Simulation summary

| formula | symmetry | case | functional | remark | substitutional energy [eV] |
|---|---|---|---|---|---|
| HgZnSe2 | P-4m2 | Al substituting for Zn, 1 in 8 | PET-MAD-S 1.6 (machine-learned potential) | - | -0.4 |
| LiRaAgAs$_2$ | I$\bar{4}$m2, no. 119 | substitutional lead on the arsenic site, 1/10 substitution | PET-MAD-S 1.6 (machine-learned potential) | - | 1.3 |
| ordered Zr$_{0.625}$Ti$_{0.375}$N | Cmm2, no. 35 | substitutional tantalum on the zirconium site (site 1 of 4), 1/10 substitution | optPBE-vdW | doubtful: it includes the strain energy of another functional's geometry | 1.4 |
| BeCN$_2$ | I$\bar{4}$m2, no. 119 | substitutional boron on the carbon site, 1/9 substitution | LAK | doubtful: it includes the strain energy of another functional's geometry | 0.9 |